formula; case; method; remark; isotropic ⁶⁷Zn hyperfine coupling [MHz]; principal ⁶⁷Zn hyperfine value (smallest in size) [MHz]; principal ⁶⁷Zn hyperfine value (middle in size) [MHz]; principal ⁶⁷Zn hyperfine value (largest in size) [MHz]
amorphous gallium-zinc oxide (1:5 Ga:Zn); "Zn atom (neighbours O at 1.94, 1.95, 1.98 and 1.99 Å; nearest metal Ga at 3.03 Å; 4.55 Å from the defect) at an O vacancy (charge +1; the missing O was bonded to 1 Ga and 2 Zn; nearest metals Ga at 1.8 Å, Zn at 2.0 Å, Zn at 2.7 Å, Zn at 2.8 Å and Zn at 2.8 Å)"; HSE06 on r²SCAN geometries; "not checked against measurements; a learned potential made the glass; the isotropic part lacks core polarization; this form is never the stable one in HSE06"; 7.5; 6.8; 7.2; 8.4
amorphous In-Ga-Zn oxide (In:Ga:Zn = 2:1:2); "Zn atom (neighbours O at 1.97, 1.99 and 1.99 Å; H at 1.86 Å; nearest metal Ga at 2.57 Å; 1.86 Å from the defect) at an O vacancy holding one H (charge 0; as H on metal; the missing O was bonded to 2 In and 2 Zn; nearest metals Zn at 1.9 Å, In at 2.1 Å, In at 2.3 Å, Zn at 2.4 Å and Ga at 2.7 Å)"; r2SCAN; "not checked against measurements; a learned potential made the glass; it may ionize in a larger cell; the isotropic part lacks core polarization; this form is never the stable one in HSE06"; 24.1; 13.5; 20.6; 38.2
low-density a-InGaZnO4 model with ρ = 5.53 g·cm⁻³; "Zn atom (neighbours O at 1.88, 1.94, 2.05 and 2.06 Å; nearest metal Zn at 2.91 Å; 4.56 Å from the defect) at an O vacancy (charge +1; the missing O was bonded to 1 In and 2 Ga; nearest metals Ga at 1.7 Å, In at 2.2 Å, Ga at 2.5 Å, Zn at 3.0 Å and Ga at 3.5 Å)"; HSE06 on r²SCAN geometries; "not checked against measurements; a learned potential made the glass; it may ionize in a larger cell; the isotropic part lacks core polarization; this form is never the stable one in HSE06"; 21.6; 20.8; 20.9; 23.0
amorphous indium-zinc oxide (1:5 In:Zn); "Zn atom (neighbours O at 1.95, 1.96 and 2.00 Å; nearest metal Zn at 2.69 Å; 1.85 Å from the defect) at an O vacancy (charge +1; the missing O was bonded to 4 Zn; nearest metals Zn at 1.8 Å, Zn at 1.9 Å, Zn at 2.0 Å, Zn at 2.5 Å and Zn at 3.2 Å)"; HSE06 on r²SCAN geometries; "not checked against measurements; a learned potential made the glass; the isotropic part lacks core polarization; this form is never the stable one in HSE06"; 123; 115; 117; 139